a-In-Ga-Zn-O (In:Ga:Zn = 3:2:1) containing an O_i defect by HSE06 (relaxed in HSE06) (remark: a learned potential made the glass; not checked against measurements; it may sooner change its charge at most sites; a lower hop is often missed) => standard deviation over sites of the lowest single-hop barrier (charge 0, the O-O bond passes to another pair of O) 0.29 eV
V_O–H complex, with one H inside the vacancy, in a-InGaSnZnO (In:Ga:Sn:Zn = 2:1:1:2) by HSE06 (remark: a learned potential made the glass; not checked against measurements) => standard deviation over sites of the lowest single-hop barrier (charge +1, H moves among the metals) 0.60 eV
chlorine substituting for oxygen in amorphous indium gallium zinc oxide (In:Ga:Zn = 1:1:4) by HSE06 (relaxed in HSE06) (remark: a learned potential made the glass; not checked against measurements; a lower hop is often missed; one hop doesn't show how mobile it is) => standard deviation over sites of the lowest single-hop barrier (charge +1, Cl moves to another place) 0.47 eV
a-In-Ga-Zn-O (In:Ga:Zn = 2:1:3) containing an F_i defect by HSE06 (relaxed in HSE06) (remark: a learned potential made the glass; not checked against measurements; a lower hop is often missed; one hop doesn't show how mobile it is) => standard deviation over sites of the lowest single-hop barrier (charge -1, F moves to another place) 0.26 eV